DFT results

Ca2La2CuAgO8 in Amm2; DFT-PBEsol; E_form: -2.20 eV per atom
Sn2Si5C in P3m1; DFT-PBEsol; E_form: 0.47 eV per atom
Zr4PtCu in I422, #97; DFT-r2SCAN; E_form: -0.49 eV per atom
TiN in P63/mmc, #194; MS2 (remark: doubtful: it includes the strain energy of another functional's geometry); E_form: -1.62 eV per atom [experimental value: TiN (osbornite, Fm-3m): formation enthalpy = -337.6 kJ/mol, or -1.749 eV/atom (298 K)]
MgSn2ZnTe4 in Pmm2, #25; AM05; E_form: -0.22 eV per atom
HfCrRuAl in F-43m, #216; SevenNet-0 (machine-learned potential); E_form: -0.50 eV per atom
VHf2SSe5 in Cm; MS-PBEl (remark: doubtful: it includes the strain energy of another functional's geometry); E_form: -1.11 eV per atom
Rh3Co4Ag in Pmm2, #25; DFT-PBEsol; E_form: 0.18 eV per atom
C6H4BCl3N2Se in C2/m, #12; HSE06+D3(BJ); E_form: -0.21 eV per atom
Cs2MoOBr5 in I4mm, #107; DFT-PBEsol; E_form: -1.50 eV per atom
C10H9IN2O in P-1, #2; rVV10; E_form: -0.14 eV per atom
Sn3Ge2Si7 in Cm, #8; MS-B86bl (remark: doubtful: it includes the strain energy of another functional's geometry); E_form: 0.13 eV per atom
NiAuAl4 in P3m1, #156; DFT-PBEsol; E_form: -0.23 eV per atom
In3Al2P3Sb2 in Imm2; PET-OMat-S (machine-learned potential); E_form: -0.22 eV per atom
SrSn3Ti4O12 in Amm2, #38; DFT (LDA) (remark: doubtful: it includes the strain energy of another functional's geometry); E_form: -2.88 eV per atom
Cs3SeO4F in I4/mcm, #140; DFT-PBEsol; E_form: -1.76 eV per atom
Cs4MgCdSi2 in C2/m, #12; DFT-PBEsol; E_form: 0.01 eV per atom
VAsSiO in Pmma, #51; DFT-PBEsol; E_form: -0.75 eV per atom
Zn3Sn3Se2Te4 in C2/m, #12; PET-MAD-S 1.6 (machine-learned potential) (remark: doubtful: it relaxed to a cell whose proportions differ from the given one's by over 8%); E_form: -0.33 eV per atom
Ir2Co3Ag in P3m1; optB88-vdW; E_form: 0.17 eV per atom
CdSnO2 in Imma, #74; rVV10; E_form: -1.15 eV per atom
Mg4ZnTe5 in R-3m, #166; DFT-PBEsol; E_form: -0.67 eV per atom
YbCd2P2 in P-3m1; MACE-MPA-0 (machine-learned potential); E_form: -0.61 eV per atom
CaTi2In4 in I4/mmm, #139; DFT-r2SCAN; E_form: -0.34 eV per atom
Hg6Cu in R-3m; DFT-HSE06; E_form: 0.09 eV per atom
CaTiSe3 in Pm-3m, #221; DFT-HSE06 (remark: doubtful: it includes the strain energy of another functional's geometry); E_form: -1.26 eV per atom
In4AlN3Sb2 in Cm, #8; DFT-HSE06; E_form: -0.01 eV per atom
Sn2CdBi2 in I4/mmm, #139; DFT-PBEsol; E_form: 0.14 eV per atom
NaIn2LaP2 in P-3m1; DFT-r2SCAN; E_form: -0.42 eV per atom
ReFe5Ni in R3m; DFT-PBEsol; E_form: 0.15 eV per atom
Sr2ZrPbO6 in Pmna, #53; MACE-MPA-0+D3(BJ) (machine-learned potential); E_form: -2.73 eV per atom
Y3Lu3Ta2O14 in C2; DFT (LDA) (remark: doubtful: it includes the strain energy of another functional's geometry); E_form: -3.75 eV per atom